MgAl2Te2S2 (space group R-3m, #166) was studied in r2SCAN+rVV10, where its magnetic moment per atom equals 0.00 μ_B/atom.
BaIn5 (space group P6/mmm, #191) was studied in r²SCAN, where its magnetic moment per atom equals 0.00 μ_B/atom.
Within r2SCAN+rVV10, RaCaMgAs2 (space group Cmc21, #36) is found to have a magnetic moment per atom of 0.00 μ_B/atom.
BaSr3Ti4O12 (space group I4mm, #107) was studied in HSE, where its magnetic moment per atom equals 0.00 μ_B/atom.
SnAsTe3 (space group R3m, #160) was studied in r²SCAN, where its magnetic moment per atom equals 0.00 μ_B/atom.
BiAl(BO3)2 (space group R-3, #148) was studied in r²SCAN, where its magnetic moment per atom equals 0.00 μ_B/atom.
CaCuO2 (space group P4/mmm, #123) was studied in r2SCAN+U, where its magnetic moment per atom equals 0.00 μ_B/atom.
Ta3AlC2 MAX phase was studied in r²SCAN, where its magnetic moment per atom equals 0.00 μ_B/atom.